First-principles data

[r2SCAN (VASP, on a learned potential's structure, cutoff ev: 450, grain ang: 14, mesh ang: 32, relaxed ang: 9, semicore: True)] 3-fold supercell of the molybdenum Σ3(112) grain boundary containing interstitial oxygen at position 2: segregation energy per point defect = -1.48 eV, boundary energy γ = 0.0400 J/m^2
[r2SCAN (VASP)] oxygen left on a one-atom-thick rhodium overlayer on the (111) face of iridium by an exposure of 300 L to O2 at 600 K: differential E_ads(O) at final coverage = -1.19 eV, average O adsorption energy = -1.83 eV
[HSE06 hybrid DFT] H hopping along Si⁰-Si¹⁺-O at a Si(110)/SiO2 interface, model G (entry 52: Si-Si 2.37 Å, Si-O-Si 150°): diffusion barrier = 0.14 eV
[r2SCAN (VASP)] oxygen left on a one-atom-thick palladium overlayer on the (111) face of platinum by an exposure of 1000 L to O2 at 250 K: differential E_ads(O) at final coverage = -1.45 eV, average O adsorption energy = -1.45 eV
[HSE06 + spin-orbit coupling] Al for Si in plane 1 (site 1, with 3 Ti, 2 Ge and 1 Si as neighbours) at a contact of amorphous Ti0.62(Si,Ge)0.38 on Si0.5Ge0.5, sample 3: segregation energy E_seg from the bulk = -0.95 eV, change in electron Schottky barrier height = -0.05 eV
[the mean of r2SCAN and BEEF-vdW] oxygen adlayer formed by exposing Ti(0001) to 10 langmuirs of O2 at 450 K: differential E_ads(O) at final coverage = -5.80 eV, average O adsorption energy = -5.93 eV
[HSE06 (our DFT code, on a learned potential's structure, coarse mesh)] a Σ5(210) grain boundary in Cu with S in hole 1 and S for its roomy atom: segregation energy per point defect = -1.26 eV
[r2SCAN meta-GGA] Se for Si in plane 2 (site 3, with 1 Ti, 2 Ge and 2 Si as neighbours) at a contact of amorphous Ti0.62(Si,Ge)0.38 on Si0.5Ge0.5, sample 2: dopant-induced volume change = 11.0 Å³, post-dopant-removal residual energy = 0.00083 eV, magnitude of the residual volume change ΔV_res after dopant removal = 0.49 Å³
[kinetic Monte Carlo on PET-MAD (a learned potential)] oxygen adsorbed on +2%-strained Ru(0001) after dosing 30 L O2 at 400 K: Θ(O) = 0.85 ML
[HSE06 (VASP, unrelaxed, k points: 2)] P for Si in the film (site 13, with 6 Ti and 1 Si as neighbours) at a contact of amorphous Ti0.50Si0.50 on Si, sample 8: segregation energy E_seg from the bulk = -1.35 eV, change in electron Schottky barrier height = -0.02 eV
[HSE06 + spin-orbit coupling] C at film void site 1 (neighbors Ti ×3, Ge ×1) in a-Ti0.50Ge0.50/Ge contact stack sample #2: segregation energy E_seg from the bulk = -0.8 eV, change in electron Schottky barrier height = 0.04 eV
[r2SCAN (VASP, relaxed, force limit: 0.025)] diffusion jump of S across Si(III)–O–Si(IV) unit 45 (Si–O–Si angle of 151°) at the interface of SiO2 with (111)-oriented silicon in model E: E_final − E_initial for the jump = 0.580 eV